formula; symmetry; system; theory; remark; result
BaCrS2; P4/nmm; Fe substituting for Cr, 1 in 8; vdW-DF-C09; doubtful: it includes the strain energy of another functional's geometry; substitution energy 0.52 eV
Cs3As2Cl9; P-3m1, #164; -; HSE06; -; "calculated width of the largest electronic gap close to E_F 3.422 eV; calculated ε(lowest unoccupied) − ε(highest occupied) 3.422 eV"
SrMg2Ag(001) surface; Cmcm, #63; 16.9 Å slab; PBEsol; -; surface energy σ 0.80 J m-2
SrCa2LaIr; P2/m, #10; Pt substituting for Ir, 1/6 substitution; r²SCAN; -; "a 5.537 angstrom; b-axis length 5.804 angstrom; unit-cell parameter c 5.801 angstrom; average distance from the dopant site to its 6 nearest neighbors 2.905 angstrom; volume change per atom 0.671 %"
SrMgAu2Zn2(11-20) surface; P-3m1, #164; 9.0 Å slab; rMS-RPBEl; doubtful: it includes the strain energy of another functional's geometry; surface energy σ 0.88 J m-2
Ti2Co3Ge; P63/mmc; (10-10) surface, 4.2 Å film; HSE06; doubtful: it includes the strain energy of another functional's geometry; surface energy σ 2.68 J m-2
RbVSe2; Fddd; -; HSE06; -; largest local magnetic moment (spin contribution) 1.867 Bohr magnetons
SrGaAlSe4(100) surface; P4/nbm, #125; 7.7 Å slab; HSE06; -; ionisation energy 6.76 eV
CaMgLa4Se2S4; Pm; -; PET-OMat-S (machine-learned potential); -; "transverse sound velocity v_t of the polycrystalline aggregate 2.573 km s⁻¹; θ_D from elastic constants 292.1 K"
Hf2N2Se(100) surface; Immm, #71; 7.1 Å slab; SevenNet-l3i5 (machine-learned potential); -; surface energy σ 1.29 J m-2
HfMnIrRh; F-43m; neutral Mn-on-Rh antisite, 32-atom cell, from the pure elements; PBEsol; -; ΔE_f 1.51 eV
Ag2AsS3; Cm, #8; Te substituting for S (next to 2 Ag and 2 As), 1/15 substitution; vdW-DF-cx; doubtful: it includes the strain energy of another functional's geometry; substitution energy 0.61 eV
TaAu4(110) surface; I4/mmm, #139; 4.1 Å slab; HSE12s; -; work function Φ 4.85 eV
In2S3 (indium sulfide); R-3c, #167; Cu substituting for In, 1/12 substitution; PBEsol; -; substitution energy 2.44 eV
Cs2NiCl5; I4mm, #107; neutral Cl vacancy (site 2 of 2), 32-atom cell, μ_i = μ_i(pure element); HSE06; doubtful: it includes the strain energy of another functional's geometry; ΔE_f -0.08 eV
AlIn3Se10; P1, #1; -; PET-MAD-S 1.6+D3(BJ) (machine-learned potential); -; formation energy from the elements -0.52 eV per atom
Sc4C2SSe(11-20) surface; P-6m2, #187; 6.9 Å slab; r²SCAN+SOC; -; ionisation energy 4.34 eV
Rb2PdF3Br; Amm2; -; HSE06; doubtful; calculated width of the largest electronic gap close to E_F 3.159 eV
Ti3VN4; Pm-3m, #221; -; PBEsol; -; formation energy from the elements -1.76 eV per atom
Ba2MgP2; Cmc21, #36; -; PBEsol; -; "hole conductivity effective mass (directional harmonic mean) 0.488 m₀; Voigt–Reuss–Hill shear modulus 24.67 GPa; Young's modulus (Voigt–Reuss–Hill average) 61.68 GPa; Poisson's ratio (Voigt–Reuss–Hill average) 0.250; longitudinal wave velocity of the polycrystalline aggregate 4.265 km s⁻¹"
Pt2Ni8Ga(110) surface; C2/m, #12; 10.4 Å slab; HISS; doubtful; work function Φ 4.54 eV
β-CsBiS2; P21/c; (001) surface, 3.6 Å film; PBEsol; -; surface energy σ 0.26 J m-2
CoCuIn3; P3m1, #156; -; HSE06; -; D(E) averaged from about 0.4 eV below to about 0.4 eV above E_F 0.310 states/eV per atom
Mg2Au3Ag4; C2/m; -; EAM (force field); -; lowest optical-branch frequency at the BZ center (negative for an imaginary mode) 47.45 cm⁻¹